Calculated properties

The point defect Cd_Si in c-Si (charge -1, spin 1/2, about Cs symmetry, nucleus: Si with 4 Si at 2.36 Å, 5.84 Å from the atom with the most spin, mean of 2 alike) was studied in HSE06 (remark: sensitive to the k-mesh; the isotropic part lacks core polarization), where its ²⁹Si principal hyperfine coupling constant (smallest in magnitude) equals -5.74 MHz, its middle principal silicon-29 HFC value by magnitude equals -6.06 MHz and its largest-magnitude principal component of A(²⁹Si) equals -11.7 MHz.